DFT results

compound & space group & case & functional & remark & γ$_{surf}$ [J/m2] \\
\hline
TiSe3 & P21/m & (10-3) surface & r2SCAN+rVV10 & - & 0.2 \\
MnWO4 & P2/c & (010) surface & r2SCAN+U & - & 0.5 \\
BaSr$_2$SiO$_5$ (301) & I4/mcm, tetragonal & - & r2SCAN & may be polar & 1.1 \\
Ca$_2$ScO$_3$ (112) & Immm, orthorhombic & - & r2SCAN+rVV10 & - & 1.1 \\
CuPSe & Pnma & (010) surface & PBEsol & - & 0.5 \\
NbW (101) & Cmmm, orthorhombic & - & r2SCAN+rVV10 & - & 3.5 \\
Mn$_3$Pt$_5$ (221) & Cmmm, orthorhombic & - & r2SCAN & - & 1.8 \\
Rh$_2$BiSb (10$\bar{1}$0) & P$\bar{6}$m2, hexagonal & - & PBEsol & - & 1.0 \\
Li$_4$TaO$_5$ (110) & I4/m, tetragonal & - & PBEsol & - & 0.5 \\
La$_2$Ir$_7$ (10$\bar{1}$1) & R$\bar{3}$m, rhombohedral & - & r2SCAN & - & 1.8 \\
Ba$_3$Bi$_2$O$_8$ (10$\bar{1}$1) & R$\bar{3}$m, rhombohedral & - & r2SCAN & - & 0.6 \\
La17Sn6VO36 & P1 & (001) surface & r2SCAN & - & 0.5 \\